Simulation summary

DFT-r2SCAN predicts that β-Ga2O3 (C2/m) with W on 4.17% of the Ga sites (1.6×10²¹ cm⁻³) (periodic array of neutral dopants, site beside 6 O, at the undoped r2SCAN lattice, site symmetry m, no spin-orbit coupling) (remark: the same calculation in HSE06 missed its lab check; dopant states pin the Fermi level, so the carrier count is an estimate) has an EF − E_VBM of 3.521 eV and a blue shift of the absorption edge of 0.551 eV.
r2SCAN on r2SCAN+rVV10 geometries predicts that a surface N atom (bonded to 2 H and Si, and to Hf of the adsorbate; donating an H bond to N; 0.1 Å above the adsorbate-free surface's top heavy atom; one of 3 alike) beside the adsorbed product of the step N-H* + Hf(OMe)4 → N-Hf(OMe)3* + MeOH on β-Si3N4(0001) slab terminated by 6.0 NH2 and 6.0 NH per square nanometer of surface (coverage 0.67 per nm²) (remark: the product may have lower forms) has a N Bader charge (ground state) of -1.65 e, a final-state partial charge on N from Bader analysis, including the charge of the core hole of -1.44 e and a range (max − min) of N 1s shifts over like atoms in the initial-state approximation of 0.24 eV.
a collision-limit estimate on ωB97M-V//PBE0-D3(BJ) predicts that the gas-phase reaction AgCl(NMe3) → AgCl + NMe3 (remark: not checked against measurements) has a log10 of an upper bound on the high-pressure rate constant in s⁻¹ at 200 °C of 4.3, a log10 of an upper bound on the high-pressure rate constant in s⁻¹ at 300 °C of 6.6 and a log10 of an upper bound on the high-pressure rate constant in s⁻¹ at 400 °C of 8.3.
DFT-r2SCAN gives a Rh-site vacancy in Rh2Si [Pnma] (remark: this method missed its lab check on diffusion in compounds) an effective formation energy at 300 °C and exact stoichiometry of 1.41 eV.
r2SCAN+rVV10 predicts that a shorted capacitor of polar (Pca21) Hf0.5Zr0.5O2 (001) between V(110) electrodes (8 cation planes thick, ordered alloy, bcc V strained to fit the film, abrupt single-domain model, polarization counted from cubic fluorite, planes counted from the interface that the polarization points away from) (remark: not checked against measurements) has a mean cation Bader charge q_Bader in cation plane 1 of 2.35 e, a mean cation Bader charge q_Bader in cation plane 2 of 2.67 e, a mean cation Bader charge q_Bader in cation plane 3 of 2.67 e, a mean cation Bader charge q_Bader in cation plane 4 of 2.67 e, a mean cation Bader charge q_Bader in cation plane 5 of 2.67 e and a mean cation Bader charge q_Bader in cation plane 6 of 2.67 e.
transition-state theory on r2SCAN+rVV10 gives the reaction Hf(NMe2)4 → C8H23HfN4* + H* (by C-H scission; Hf(NMe2)4 = tetrakis(dimethylamido)hafnium) at a full inhibitor layer of butanal (bound by butanal → C4H7O* + H*; 3.8 per nm²), less one molecule per cell, on bare TiSi2(001) in the C54 phase (1.57 nm² cell, gas at 10 Pa) (remark: not checked against measurements; the inhibitors move aside, over an unknown barrier; the slab has a lower form; with estimated vibrations) an Arrhenius activation energy of the reaction from the adsorbed state at 250 °C of 1.34 eV, a log10(ν / s⁻¹) of the reaction out of the adsorbed state at 250 °C of 8.1, a common logarithm of the forward reaction rate coefficient (per second, from the adsorbed state) at 250 °C of -4.8 and a base-10 logarithm of the reactive sticking coefficient, 250 °C of -14.1.
r2SCAN+rVV10 predicts that the reaction [C7H17NO2Si]H* + MoCl5 → [C7H17NO2Si]MoCl4* + HCl at a full inhibitor layer of (3-aminopropyl)triethoxysilane (bound by APTES + H* → SiC7H18NO2* + C2H6O; 1.4 per nm²), less one molecule per cell, on a-SiO2 with an OH site density of 4.1 sites/nm² (1.45 nm² cell) (remark: not checked against measurements; one patch of a glass that a learned potential made; the separated products may be too high; the slab has a lower form) has a ΔE_rxn (separated reactants → separated products) of -0.11 eV.
HSE06-D3(BJ)//r2SCAN+rVV10 gives the ligand transfer O* + NbF5 → O-NbF4* + F*, which hands F to a top Ga atom (originally bonded to 3 O) on Ga2O3(010) (β phase, bare surface) (1.37 nm² cell) (remark: not checked against measurements; the surface is metastable, as it has a lower form) an energy of reaction, separated reactants to product of -4.42 eV.
binary-encounter-Bethe (BEB) theory on Hartree-Fock orbitals with an ωB97M-V threshold gives gaseous PdO2 (name: palladium dioxide) (remark: not checked against measurements; its ionization threshold is unsure; Hartree-Fock's electronic state may differ from DFT's; a ground state's spin is unsure; spin-contaminated) a k_ion (Maxwellian electrons, kBT = 2 eV) of 7.4e-17 m³/s, a k_ion (Maxwellian electrons, kBT = 3 eV) of 7.5e-16 m³/s, a k_ion (Maxwellian electrons, kBT = 5 eV) of 5.9e-15 m³/s and a k_ion (Maxwellian electrons, kBT = 10 eV) of 3.7e-14 m³/s.
rev-vdW-DF2 predicts that one Ga atom filling a monovacancy 4.6 Å beneath the Pt(111) surface has a Ga height above the topmost atoms of the clean surface of -4.56 angstrom, a displacement Δr of Ga from its nominal lattice site of 0.02 angstrom, a distance between Ga and the closest Pt atom of 2.72 angstrom, a Ga Bader charge of 0.94 e and a largest host-lattice atomic displacement u_max of 0.06 angstrom.
HSE06-D3//r2SCAN+rVV10 gives HF/a-Al2O3 (7.2 F nm⁻²) (coverage 0.90 per nm², reacted: split into F (on Al) and H (on O), 1 F-H bond opened) (remark: not checked against measurements; one small patch, and a learned potential made the glass; the surface is metastable, as it has a lower form; other products may be lower) a ΔE_ads, reactive, from the gas phase (exothermic < 0) of -1.74 eV.
HSE06 on r2SCAN geometries gives an O atom (bonded to 1 In and 2 Ga; 3.57 Å from the defect) at an O vacancy (charge +2; the missing O was bonded to 1 In, 1 Ga and 1 Zn; nearest metals Ga at 2.3 Å, In at 2.5 Å, Zn at 2.7 Å, Ga at 2.7 Å and Ga at 3.2 Å) in amorphous InGaZnO4 (a-InGaZnO4) (remark: such values missed their lab check; a learned potential made the glass) a NQCC C_Q for ¹⁷O of 4.09 MHz.